DFT results

amorphous In-Ga-O with In:Ga = 1:2, Ga atom (bonded to 4 O; 2.86 Å from the defect) at an O vacancy holding one H (charge -1; as H on metal; the missing O was bonded to 3 Ga; nearest metals Ga at 1.9 Å, Ga at 2.2 Å, Ga at 2.5 Å, Ga at 2.5 Å and Ga at 2.9 Å) / r²SCAN (remark: not checked against measurements; a learned potential made the glass; metals trap two of the electrons, and in HSE06 such forms are almost never as stable as charge +1; includes a lasting rearrangement of the glass; without the cell's charged background, about 0.2 eV higher per unit of positive charge; with the core hole its sign may differ) / initial-state Ga 1s core-level binding energy shift relative to the Ga average in the defect-free film -0.15 eV / Ga 1s binding energy shift in the initial-state approximation, relative to the same atom without the defect -0.07 eV
a-InGaZnO (In:Ga:Zn = 2:3:1), Ga atom (bonded to 6 O; to 4 O without the defect; 2.60 Å from the defect) at interstitial H (charge -1; as a hydroxyl; nearest metals Zn at 2.3 Å, Zn at 2.4 Å, In at 2.6 Å, Ga at 2.6 Å and Ga at 2.7 Å) / r²SCAN (remark: not checked against measurements; a learned potential made the glass; metals trap two of the electrons, and in HSE06 such forms are almost never as stable as charge +1; includes a lasting rearrangement of the glass; without the cell's charged background, about 0.2 eV higher per unit of positive charge; with the core hole its sign may differ) / initial-state Ga 1s core-level binding energy shift relative to the Ga average in the defect-free film 0.07 eV / Ga 1s binding energy shift in the initial-state approximation, relative to the same atom without the defect 0.06 eV